formula & symmetry & method & remark & highest zone-center phonon frequency [cm⁻¹] \\
\hline
NaAlSi$_{2}$O$_{6}$ jadeite & - & r²SCAN & without LO-TO splitting & 1085 \\
LiLuF4 & I41/a & r2SCAN0 & without LO-TO splitting & 495 \\
MgHgSe$_{2}$ & Pmn2$_{1}$ & r2SCANh & without LO-TO splitting & 297 \\
Ca2VO3 & P-3m1 & r2SCAN+U & without LO-TO splitting & 518 \\